Q: What does HSE03 give for dititanium nitride (P-3m1, #164)?
A: The wavenumber of the lowest-lying optical phonon at the Brillouin zone centre (negative if imaginary) is 206.4 cm⁻¹.

Task: estimate the PET-OMat-S (machine-learned potential) result for Fe7Ga (Fm-3m, #225).
Answer: wavenumber of the lowest-lying optical phonon at the Brillouin zone centre (negative if imaginary) 118.9 cm⁻¹

Task: estimate the r2SCAN result for RuPSe (P21/c).
Answer: wavenumber of the lowest-lying optical phonon at the Brillouin zone centre (negative if imaginary) 137.5 cm⁻¹, isotropic average of the lattice thermal conductivity tensor at 300 K 27.61 W/m·K and direction-averaged lattice contribution to the thermal conductivity at 300 K with every element isotopically pure 29.94 W/m·K

Q: What does r2SCAN give for ordered Ga0.5Al0.5P (P-4m2, #115) (at a pressure of 1.5 GPa)?
A: The wavenumber of the lowest-lying optical phonon at the Brillouin zone centre (negative if imaginary) is 129.2 cm⁻¹, the isotropic average of the lattice thermal conductivity tensor at 300 K is 56.88 W/m·K, the in-plane (⊥ c) lattice thermal conductivity at 300 K is 60.93 W/m·K, the κph ∥ c at 300 K is 48.78 W/m·K and the direction-averaged lattice contribution to the thermal conductivity at 300 K with every element isotopically pure is 58.55 W/m·K.

Q: What does HSE06 give for SrPbP (P4/nmm, #129)?
A: The wavenumber of the lowest-lying optical phonon at the Brillouin zone centre (negative if imaginary) is 41.93 cm⁻¹.

Q: What does HSE06 give for CdZn2HgSeTe3 (Cm, #8) (+1% isotropic strain within the (001) plane)?
A: The wavenumber of the lowest-lying optical phonon at the Brillouin zone centre (negative if imaginary) is 27.96 cm⁻¹.

Q: What does HSE06 give for Sr4ZnMg (P4/mmm)?
A: The wavenumber of the lowest-lying optical phonon at the Brillouin zone centre (negative if imaginary) is 39.75 cm⁻¹.

Task: estimate the PBEsol result for Mg2GaPN4 (Pmn21, #31) (+0.8% isotropic strain within the (001) plane).
Answer: wavenumber of the lowest-lying optical phonon at the Brillouin zone centre (negative if imaginary) 148.2 cm⁻¹, direction-averaged optical dielectric constant 4.758 and polarization-averaged long-wavelength refractive index 2.181

Q: What does PBEsol give for Ti2TaAl3 (P2/m, #10)?
A: The wavenumber of the lowest-lying optical phonon at the Brillouin zone centre (negative if imaginary) is 109.3 cm⁻¹, the EPC constant λ is 0.398 and the electron mean free path λ (300 K) is 5.918 nm.

Q: What does LDA give for CdGaAsS (R3m, #160)?
A: The wavenumber of the lowest-lying optical phonon at the Brillouin zone centre (negative if imaginary) is 50.11 cm⁻¹.

Task: estimate the r2SCAN result for ordered Mg0.75Cd0.25O (Pmmm, #47) (uniaxial strain ∥ [100]: -0.75%).
Answer: wavenumber of the lowest-lying optical phonon at the Brillouin zone centre (negative if imaginary) 126.6 cm⁻¹, direction-averaged optical dielectric constant 3.567 and polarization-averaged long-wavelength refractive index 1.889

Task: estimate the MACE-MPA-0 (machine-learned potential) result for Co2NiAl (P4/mmm, #123) (at a pressure of 3 GPa).
Answer: wavenumber of the lowest-lying optical phonon at the Brillouin zone centre (negative if imaginary) 146.0 cm⁻¹

Q: What does PBEsol give for MgNi2Ga (P4/mmm, #123) (constrained to the MgPd2Ga lattice)?
A: The wavenumber of the lowest-lying optical phonon at the Brillouin zone centre (negative if imaginary) is 80.67 cm⁻¹.

Task: estimate the r²SCAN+D3(BJ) result for C3IN (P21/m, #11).
Answer: wavenumber of the lowest-lying optical phonon at the Brillouin zone centre (negative if imaginary) 32.04 cm⁻¹

Task: estimate the PET-OMAD-S+D3(BJ) (machine-learned potential) result for SiCl3 (R-3, #148) (at a pressure of 2 GPa).
Answer: wavenumber of the lowest-lying optical phonon at the Brillouin zone centre (negative if imaginary) 49.80 cm⁻¹

Q: What does HSE06 give for W2Co (I4/mcm, #140)?
A: The wavenumber of the lowest-lying optical phonon at the Brillouin zone centre (negative if imaginary) is -71.60 cm⁻¹.

Task: estimate the MACE-MPA-0 (machine-learned potential) result for BaGa2PbO6 (R-3, #148).
Answer: wavenumber of the lowest-lying optical phonon at the Brillouin zone centre (negative if imaginary) 61.92 cm⁻¹

Q: What does r2SCAN give for ordered Mg0.2Cd0.8O (I-4, #82) (uniaxial ε_[001] = -2.25%, ε⊥ = 0)?
A: The wavenumber of the lowest-lying optical phonon at the Brillouin zone centre (negative if imaginary) is 76.99 cm⁻¹.

Task: estimate the PET-OMat-S (machine-learned potential) result for Ba3Sn2S7 (I4/mmm, #139).
Answer: wavenumber of the lowest-lying optical phonon at the Brillouin zone centre (negative if imaginary) 28.40 cm⁻¹

Q: What does PET-MAD-S 1.6 (machine-learned potential) give for CsAlBiH (P3m1, #156)?
A: The wavenumber of the lowest-lying optical phonon at the Brillouin zone centre (negative if imaginary) is 59.39 cm⁻¹.

Task: estimate the HSE06 result for Sr2LuWO6 (C2/m).
Answer: wavenumber of the lowest-lying optical phonon at the Brillouin zone centre (negative if imaginary) 72.62 cm⁻¹

Task: estimate the r2SCAN result for LaAuZnGa2 (I-4m2, #119) (constrained to the LaCuZnGa2 lattice).
Answer: wavenumber of the lowest-lying optical phonon at the Brillouin zone centre (negative if imaginary) 42.76 cm⁻¹

Q: What does PBEsol give for ordered Mg0.75Zn0.25O (Pmm2, #25) (-1.5% isotropic strain within the (001) plane)?
A: The wavenumber of the lowest-lying optical phonon at the Brillouin zone centre (negative if imaginary) is 81.97 cm⁻¹, the isotropic average of the lattice thermal conductivity tensor at 300 K is 28.77 W/m·K and the direction-averaged lattice contribution to the thermal conductivity at 300 K with every element isotopically pure is 29.80 W/m·K.

Q: What does PBEsol give for MgHg3S3Te (Pmn21, #31)?
A: The wavenumber of the lowest-lying optical phonon at the Brillouin zone centre (negative if imaginary) is 20.20 cm⁻¹.

Task: estimate the r2SCAN result for V4W (R-3m, #166) (at a pressure of 12 GPa).
Answer: wavenumber of the lowest-lying optical phonon at the Brillouin zone centre (negative if imaginary) 196.1 cm⁻¹

Task: estimate the HISS+SOC result for CuIn4AlTe8 (P-42m).
Answer: wavenumber of the lowest-lying optical phonon at the Brillouin zone centre (negative if imaginary) 39.62 cm⁻¹

Task: estimate the HSE06 result for LuMoO4I (C2/m, #12).
Answer: wavenumber of the lowest-lying optical phonon at the Brillouin zone centre (negative if imaginary) 29.94 cm⁻¹

Task: estimate the PBEsol result for LiTiRhPb (F-43m, #216) (at a pressure of 10 GPa).
Answer: wavenumber of the lowest-lying optical phonon at the Brillouin zone centre (negative if imaginary) 186.6 cm⁻¹, direction-averaged optical dielectric constant 21.55, polarization-averaged long-wavelength refractive index 4.642 and refractive index difference ne − no 0.000

Q: What does PET-OMAD-S (machine-learned potential) give for PbGe5 (P63mc, #186)?
A: The wavenumber of the lowest-lying optical phonon at the Brillouin zone centre (negative if imaginary) is 18.98 cm⁻¹.

Q: What does PET-MAD-S 1.6 (machine-learned potential) give for HfTi2Zn (P4/mmm, #123) (remark: doubtful: it relaxed to a cell whose proportions differ from the given one's by over 8%)?
A: The wavenumber of the lowest-lying optical phonon at the Brillouin zone centre (negative if imaginary) is 118.5 cm⁻¹.

Q: What does r2SCAN give for Pb2CdSnS4 (R3m)?
A: The wavenumber of the lowest-lying optical phonon at the Brillouin zone centre (negative if imaginary) is 28.14 cm⁻¹.

Q: What does HSE06 give for LaIrSiP (P4/nmm, #129)?
A: The wavenumber of the lowest-lying optical phonon at the Brillouin zone centre (negative if imaginary) is 72.23 cm⁻¹.